Calculated properties

EuCo₂Ga₈ (#55) / r2SCAN / V/N: 16 Å^3/atom
Pd6Au3Al (P21/m) / r2SCAN / plasma frequency: 4.41 eV / r.m.s. Fermi speed: 4.75 ×10⁵ m/s / ρ·λ: 14.3 ×10⁻¹⁶ Ω m² / ħω_p,min: 4.11 eV / largest principal plasma frequency: 4.77 eV / ρ × λ (best axis): 12.8 ×10⁻¹⁶ Ω m²